First-principles data

| crystal | space group | case | method | maximum PF/τ at 300 K [×10¹⁰ W/(m K² s)] | maximum PF/τ at 600 K [×10¹⁰ W/(m K² s)] | maximum PF/τ at 900 K [×10¹⁰ W/(m K² s)] |
|---|---|---|---|---|---|---|
| yttrium orthoaluminate | #167 | electrons | r2SCAN+SOC | 13 | 32 | 57 |